compound	case	method	remark	result
Ge_Ta defect at a depth of 3.7 Å in N-terminated ε-TaN(10-11)	-	BEEF-vdW on rescaled rev-vdW-DF2 geometries	the same calculation in rev-vdW-DF2 missed its lab check on pure metals; metastable, as a structure with a displaced host atom lies lower	E_sub (Ge replacing Ta, solid Ge and Ta as references) 5.22 eV
polar orthorhombic (Pca21) HfO2 with Sr on 3.12% of the cation sites and compensating vacancies on 1.56% of the O sites	clamped to the polar phase's (001) plane at -1% biaxial strain, in its own lowest orientation, one quasi-random Hf31SrO63 cell	HSE06 on r2SCAN+rVV10 geometries	not checked against measurements	computed electronic band gap (counting any defect levels) 5.34 eV